hexagonal ThRhSn(11$\bar{2}$1) (P$\bar{6}$2m, no. 189); RPBE; hydrogen adsorption energy calculated with the RPBE functional -0.51 eV; E$_{ads}$ of CO (RPBE) -1.379 eV; E$_{ads}$(H) − E$_{ads}$(CO) (RPBE) 0.87 eV
Pd5B (C2/m), (001) surface, slab: large; r2SCAN; E$_{ad}$ of H using r²SCAN -0.47 eV; E$_{ad}$ of O using r²SCAN 1.37 eV; r2SCAN-calculated ΔΔE_ads(H − O) -1.83 eV